Within PBEsol, tetragonal PbCd₄Se₅ [I4̄] is found to have a bulk modulus B of 47 GPa. Hf3SnH [Pm-3m] was studied in HSE06, where its bulk modulus B equals 126 GPa. Within PBEsol, Ca2AlGaO5 [Cm] is found to have a bulk modulus B of 136 GPa. tetragonal InAlS₂ [I4/mcm] was studied in PBEsol, where its bulk modulus B equals 40 GPa. cubic TiRhCuSn [F4̄3m] was studied in HSE06 (remark: doubtful: the cell is unstable against strain in DFT), where its bulk modulus B equals 171 GPa. Within MACE-MPA-0 (machine-learned potential), monoclinic Zr₂TaCN [C2] is found to have a bulk modulus B of 205 GPa. SrCaAuP [F-43m] was studied in PBEsol, where its bulk modulus B equals 55 GPa. Cu2Ag3 [C2/m] was studied in MACE-MPA-0 (machine-learned potential), where its bulk modulus B equals 96 GPa. Y3PdHg2 [P-3m1] was studied in PET-OMAD-S (machine-learned potential), where its bulk modulus B equals 77 GPa. Within PET-OMAD-S (machine-learned potential), trigonal KHf₂N₃ [P3̄m1] is found to have a bulk modulus B of 141 GPa. tetragonal Hf₃Fe₂Ni [P4/mmm] was studied in PBEsol, where its bulk modulus B equals 179 GPa. Within PBEsol, cubic Zr₃Ti [Pm3̄m] is found to have a bulk modulus B of 100 GPa. KMg4PAs2 [P4/mmm] was studied in PET-MAD-S 1.6+D3(BJ) (machine-learned potential), where its bulk modulus B equals 31 GPa. orthorhombic BeMg₄Se₃Te₂ [Imm2] was studied in MACE-MPA-0 (machine-learned potential), where its bulk modulus B equals 48 GPa. Within r²SCAN, monoclinic Li₂Ga₂SeTe₃ [C2] is found to have a bulk modulus B of 32 GPa. Within rVV10, Pt3STe4Se [R3] is found to have a bulk modulus B of 54 GPa. Within PBEsol, tetragonal Ti₂MoPd [P4/mmm] is found to have a bulk modulus B of 179 GPa. rhombohedral Ga₅P₃Sb₂ [R3m] was studied in PBEsol, where its bulk modulus B equals 66 GPa. tetragonal NbRh₂Al [P4/mmm] was studied in PET-OMAD-S (machine-learned potential), where its bulk modulus B equals 204 GPa. Within PET-OMat-S (machine-learned potential), trigonal W₃VN₄ [P3m1] is found to have a bulk modulus B of 280 GPa. cubic Fr₂AgBiCl₆ [Fm3̄m] was studied in PBEsol, where its bulk modulus B equals 30 GPa. Within MACE-MPA-0 (machine-learned potential), orthorhombic Al₅N₂As₃ [Imm2] (remark: doubtful: it relaxed to a cell whose proportions differ from the given one's by over 8%) is found to have a bulk modulus B of 99 GPa. cubic Co₄Al₃Si [Im3̄m] was studied in PBEsol, where its bulk modulus B equals 205 GPa. A15 trimolybdenum silicide [Pm3̄n] was studied in PBEsol, where its bulk modulus B equals 271 GPa.